Within r2SCAN, FeCr2Se4(001) (C2/m) is found to have a surface formation energy of 0.40 J/m². ScNb3C4(010) (Cmmm) was studied in r2SCAN, where its surface formation energy equals 1.58 J/m². KYTe2(0001) (R-3m) was studied in r2SCAN+rVV10, where its surface formation energy equals 0.52 J/m². Within r2SCAN, Ti3Ru4Si(11-26) (R-3m) is found to have a surface formation energy of 3.06 J/m². Within r2SCAN, Rb3AlO3(021) (C2/m) is found to have a surface formation energy of 0.43 J/m². Within r2SCAN, Sn2Te5(0001) (R-3m) is found to have a surface formation energy of 0.05 J/m². Within r2SCAN, the (100) surface of Ag2GeTeS2 (Cc) is found to have a surface formation energy of 0.13 J/m². ScIrGe(101) (Pnma) was studied in r2SCAN, where its surface formation energy equals 1.60 J/m². Within r2SCAN, MgZr3(111) (Pm-3n) is found to have a surface formation energy of 1.59 J/m². Y2ZrN3(131) (C2/m) was studied in r2SCAN, where its surface formation energy equals 1.28 J/m². β-tellurium(VI) oxide(01-15) was studied in r2SCAN+rVV10, where its surface formation energy equals 1.80 J/m². bixbyite diindium trioxide(111) (Ia-3) was studied in r2SCAN+rVV10, where its surface formation energy equals 1.20 J/m². Within r2SCAN+U, a (001)-oriented surface of neodymium orthoferrite (NdFeO3) is found to have a surface formation energy of 1.42 J/m². The (110) surface of AgGaO2 (Pna21) was studied in r2SCAN, where its surface formation energy equals 0.94 J/m². schafarzikite-type NiSb2O4(110) was studied in r2SCAN+U, where its surface formation energy equals 0.35 J/m². Within r2SCAN+rVV10, CuGePS(01-12) (R3m) is found to have a surface formation energy of 0.86 J/m².